Computed values

Cu [Fm-3m], manganese impurity atom on the (111) facet, (557) vicinal, no reconstruction, ⟨110⟩/{100} steps, terrace width 12.4 Å, Mn terrace adatom (fcc hollow), Mn–Mn separation 7.6 Å along the step direction
functional: DFT-PBEsol
remark: converged only to about 0.04 eV
work function minus that of the bare surface: -0.60 eV